| Formula | Symmetry | System | Functional | Remark | Result |
|---|---|---|---|---|---|
| TaGaOBr3Cl | P1 | - | r2SCAN+rVV10 | doubtful | electron effective mass m* 0.90 m₀ |
| huntite (CaMg3C4O12) | - | substitutional phosphorus on the oxygen site (site 2 of 3), 1 in every 24 substituted | DFT-LDA | - | calculated E_LUMO − E_HOMO 0.755 eV |
| Sr6ZnIn | C2/m | neutral Sr-on-In antisite, 32-atom cell | r2SCAN meta-GGA | - | avg. 1NN radial relaxation around the defect (+ outward, − inward) 0.257 Å; displacement d_max of the most displaced host atom 0.264 Å |
| Ta8Sn | I4/mmm | (100) surface, 9.8 Å film | r2SCAN+SOC | - | electronic density of states near the Fermi level (within about 0.2 eV) 1.041 states/eV per atom |
| ScHfTe4 | P2/m | two-dimensional (2D) nanosheet, 3L | r2SCAN+D3(BJ) | - | avg. NN distance rNN 2.872 Å; vertical distance between the top and bottom atoms 16.80 Å; mean interlayer d-spacing 6.645 Å |
| Ba2Mg3AlGe4 | P-4m2 | substitutional arsenic on the germanium site (site 1 of 3), 25% As doping | r2SCAN meta-GGA | - | electronic density of states near the Fermi level (within about 0.4 eV) 0.205 states/eV per atom |
| Ti3Ag(100) | P4/nmm | 4.3 Å thick film | HSE06 hybrid DFT | doubtful: the cell's symmetry or starting geometry may have kept it from a lower structure | work function Φ 3.52 eV |
| VW3 | Fm-3m | - | HSE06 hybrid DFT | - | electronic density of states near the Fermi level (within about 0.2 eV) 0.315 states/eV per atom; mean Fermi speed 8.796 10⁵ m/s |
| Ca2MgCu3As4 | P-4m2 | substitutional zinc on the copper site (4-fold site), 1 in every 12 substituted | DFT (PBEsol) | - | electronic density of states near the Fermi level (within about 0.4 eV) 0.139 states/eV per atom |
| SrLaNiO4 | Cmcm | substitutional zirconium on the lanthanum site, 1 in every 4 substituted | BLYP | - | electronic density of states near the Fermi level (within about 0.4 eV) 0.217 states/eV per atom; DOS spin polarization near EF -2.33 %; total spin moment ms of the cell 3.938 μB; largest atomic spin magnetic moment 1.125 μB |
| BaLaCuS2Se | Cmcm | neutral selenium antisite on the sulfur site, pure-element reservoirs, 36-atom supercell | r2SCAN meta-GGA | - | ΔEf 0.26 eV |
| LiOsF6 | R-3 | (10-10) surface, 4.6 Å film | HISS | - | conduction band minimum below the vacuum level 6.15 eV |